crystal & case & functional & remark & result \\
\hline
CHC* dissociation into CH* and C* on Rh(211) & - & rev-vdW-DF2 & not checked against measurements & reaction energy for separately adsorbed reactants and products -0.02 eV \\
reaction MoCp2* → Mo(cyclo[CCHCHCHCH])(Cp)* + H* on Si-terminated tetragonal MoSi2(112) & - & optB88-vdW//rev-vdW-DF2 & this method puts whole depositions too far uphill & reaction energy for separately adsorbed reactants and products -0.89 eV \\
hydroxylated monoclinic ZrO2(-111), with 4.5 bridging OH per nm² & reaction [C2H5O]* + HfCl4 → Cl* + [C2H5O]HfCl3 at a full inhibitor layer of ethanol (bound by EtOH + OH* → C2H5O* + H2O; 4.5 per nm²), less one molecule per cell,, 1.33 nm² cell & HSE06-D3(BJ)//r2SCAN+rVV10 & not checked against measurements & ΔE, separated reactants → separated products -0.25 eV \\
reaction Ru(C6H6)* + O* → Ru(cyclo[CCHCHCHCHCH])* + OH* on Ru(0001) & - & r2SCAN+rVV10//rev-vdW-DF2 & this method puts whole depositions too far uphill & reaction energy for separately adsorbed reactants and products 0.47 eV \\
a-Si3N4 surface bearing 4.3 NH2 groups and 4.3 NH groups per nm² & reaction N-H* + Hf(NEtMe)4 → N-Hf(NEtMe)3* + HNEtMe (Hf(NEtMe)4 = tetrakis(ethylmethylamido)hafnium), A = 2.33 nm² per cell & optB88-vdW//r2SCAN+rVV10 & not checked against measurements; its edge-sharing tetrahedra may be unusually reactive; one patch of a glass that a learned potential made; the slab has a lower form & adsorbed-product state energy with respect to the isolated reactants -1.46 eV; ΔE, separated reactants → separated products -0.83 eV; E(separated products) − E(separated reactants), with the surface annealed -1.12 eV; energy required to desorb the gaseous product 0.63 eV \\
elementary step cyclo[CH(CH2CH3)CH2CH2CH2CH2]* → cyclo[C(CH2CH3)CH2CH2CH2CH2]* + H* on the Mo(110) surface & - & r2SCAN+rVV10//rev-vdW-DF2 & not checked against measurements & reaction energy for separately adsorbed reactants and products -0.40 eV \\
bare tungsten(110) & reaction [C5H4N]* + HfCp2Me2 → Me* + [C5H4N]Hf(C5H5)2Me* (HfCp2Me2 = bis(cyclopentadienyl)dimethylhafnium) at a full inhibitor layer of pyridine (bound by pyridine → C5H4N* + ½ H2; 4.7 per nm²), less one molecule per cell,, A = 1.48 nm² per cell & optB88-vdW//r2SCAN+rVV10 & not checked against measurements & adsorbed-product state energy with respect to the isolated reactants 0.19 eV \\
clean TiN(100) surface & reaction SiMe2Cl2 → SiMe2Cl* + Cl* (SiMe2Cl2 = dichlorodimethylsilane), A = 1.16 nm² per cell & rev-vdW-DF2//r2SCAN+rVV10 & not checked against measurements & adsorbed-product state energy with respect to the isolated reactants -1.41 eV \\